Simulation summary

Compound & Symmetry & System & Theory & Remark & Result \\
\hline
Bi$_{3}$SbSe$_{6}$ & Cm & - & HSE06 hybrid DFT & - & calculated min. direct gap 0.67 eV \\
InAsTe3 & R3m & - & r2SCAN+rVV10 & - & magnetization M 0.00 Bohr magnetons per atom \\
AgRhTe$_{4}$ & P2$_{1}$/c & slab: large & RPBE & +4.28 eV on another face & OOH adsorption energy (RPBE) 3.94 eV \\
TiVI$_{6}$ & R3 & - & r2SCAN meta-GGA & - & atomic volume 37.5 Å³ per atom \\
InSbS & C2/m & - & HSE06 hybrid DFT & - & calculated min. direct gap 1.89 eV; calculated band gap with SOC 1.34 eV \\
Cd3Zn2TeSe4 & Cm & - & r2SCAN+rVV10 & - & K$_{0}$ 56 GPa \\
Sr$_{2}$PtGe & Cmcm & - & r2SCAN+rVV10 & - & K$_{0}$ 58 GPa \\
Sr16CuCo7Te8O48 & P-1 & - & r2SCAN+U & - & atomic volume 12.6 Å³ per atom \\
CsBiO$_{2}$ & C2/c & - & an optimally tuned hybrid (PBE-based, with a spin-orbit correction) & - & calculated lowest direct band gap minus fundamental band gap from the optimally tuned hybrid 0.01 eV \\
Ga$_{2}$BiP & I-42d & aluminum interstitial & the study of a defect (r2SCAN+rVV10, against HSE06's band edges) & - & E$_{form}$ (mid-gap Fermi level, growth conditions favoring the defect) 2.85 eV; midgap interstitial formation energy E$_{form}$ relative to the elemental phase 2.42 eV \\
NaSrBO3 & P21/c & - & r2SCAN meta-GGA & - & ΔE$_{f}$ -2.76 eV atom⁻¹ \\
Cu$_{10}$Sn$_{3}$ & P6$_{3}$/m & - & r2SCAN meta-GGA & - & G 49 GPa; Young's modulus 131 GPa \\
Hf2Si & I4/mcm & (001) surface & r2SCAN meta-GGA & - & specific surface energy 2.38 J/m² \\
Mn$_{2}$V$_{3}$O$_{8}$ & C2/m & (100)-oriented surface & r2SCAN meta-GGA & - & specific surface energy 0.91 J/m² \\
Ta$_{2}$VS$_{6}$ & Cm & (13-2)-oriented surface & r2SCAN+rVV10 & - & specific surface energy 0.81 J/m² \\
RbTaWO$_{6}$ & Imma & - & r2SCAN+rVV10 & - & ΔE$_{f}$ -2.73 eV atom⁻¹ \\